Q: What does DFT-HSE06 give for Cr_{Ga} in GaN (gallium mononitride) (charge +1, spin 1, about C3v symmetry, nucleus: Cr with 4 N at 1.87 to 1.88 Å, part of the defect and with the most spin) (remark: transition-metal guests' couplings missed their lab check; the orbital term is left out, and may be large)?
A: The smallest-magnitude principal value of the ⁵³Cr hyperfine tensor is 16.5 MHz, the second-strongest principal component of the chromium-53 hyperfine interaction is 19.7 MHz, the strongest principal component of the chromium-53 hyperfine interaction is 19.7 MHz and the core-polarisation term in a_iso(⁵³Cr) is 55.8 MHz.